First-principles data

We ran r2SCAN+rVV10 on the band of the O-H stretch of weakly hydrogen-bonded OH bonded to Si (the higher in wavenumber of 2 such; 2 modes per cell) at the reacting site before the step O-SiMe3* + WF6 → O-WF5* + SiMe3F (earlier: SiMe3(NMe2) binds at O-H and loses NMe2 as HNMe2) on α-cristobalite SiO2(101) with 4.9 single silanols per nm² (1.6 nm² cell) (remark: such values missed their lab check in r2SCAN+rVV10) and found that its intensity-weighted band center in the harmonic approximation is 3751 1/cm and its harmonic frequency with H replaced by D is 2732 1/cm.